First-principles data

Formula; Case; Method; Remark; Shortest W–W bond [Å]; Maximum W–W bond length [Å]; W–N bond length to the adsorbate [Å]
clean (110) surface of tungsten; "surface W atom (bonded to 10 W, and to N of the adsorbate; 0.1 Å above the adsorbate-free surface's top heavy atom; one of 4 alike) beside reacted Ta(NMe2)5 (split into C8H24N4Ta (on W) and C2H6N (on W)), adsorbed at a surface density of 0.88 × 10¹⁴ per cm²"; r²SCAN+rVV10; other products may be lower; 2.70; 3.17; 2.24